Simulation summary

| Crystal | Symmetry | System | Method | Remark | ΔEf [eV] |
|---|---|---|---|---|---|
| Mg3Pb4S3Se4 | R3m | neutral Pb monovacancy (site 1 of 4), 42-atom simulation cell, with respect to the elemental phases | HSE06 | doubtful: it includes the strain energy of another functional's geometry | 2.1 |
| HfN4NbZr2 | I-4m2 | neutral Nb-on-Zr antisite defect (site 1 of 2), 32-atom simulation cell, with respect to the elemental phases | r2SCAN | doubtful | 1.5 |